Relaxed structures from a DFT study of the gas-phase silylation NbH3Cp2 + SiH4 → NbH3(SiH3)Cp + CpH

They can include metastable forms and fragments. Learned potentials proposed many of the starting structures.

A free molecule (5 C, 11 H, 1 Nb and 1 Si atoms, singlet), relaxed in ωB97X-D3(BJ):
18
pbc="F F F"
Nb -1.074 0.1 0.146
C 1.297 0.125 -0.079
H 1.919 -0.618 -0.575
C 0.956 0.14 1.311
H 1.212 -0.628 2.038
C 0.278 1.361 1.584
H -0.139 1.663 2.545
C 0.185 2.087 0.369
H -0.327 3.042 0.237
C 0.814 1.336 -0.656
H 0.914 1.632 -1.699
H -2.637 0.124 1.099
H -0.799 -1.432 0.903
H -1.163 0.146 -1.605
Si -0.379 -1.907 -1.176
H 0.472 -2.961 -0.544
H 0.224 -1.723 -2.531
H -1.752 -2.486 -1.366

The products' complex (10 C, 17 H, 1 Nb and 1 Si atoms, singlet), relaxed in ωB97X-D3(BJ):
29
pbc="F F F"
Nb -0.165 -0.066 -0.294
C -0.524 0.223 1.947
H -0.707 -0.567 2.679
C 0.543 1.296 2.144
H 0.337 1.988 2.989
C 0.35 1.934 0.769
H 0.973 2.751 0.394
C -1.072 1.925 0.5
H -1.623 2.619 -0.133
C -1.613 0.853 1.237
H -2.66 0.552 1.232
C -0.043 -1.776 -1.952
H 0.699 -1.72 -2.748
C -1.362 -1.241 -1.996
H -1.812 -0.721 -2.839
C -1.993 -1.53 -0.757
H -3.017 -1.277 -0.487
C -1.062 -2.249 0.051
H -1.239 -2.616 1.061
C 0.134 -2.411 -0.692
H 1.037 -2.916 -0.353
H 0.993 0.624 -1.475
H 1.454 -0.466 0.371
H -0.656 1.063 -1.53
Si 2.429 0.604 -0.55
H 2.715 1.87 -1.298
H 1.553 0.884 2.281
H 3.167 0.842 0.728
H 3.164 -0.471 -1.279
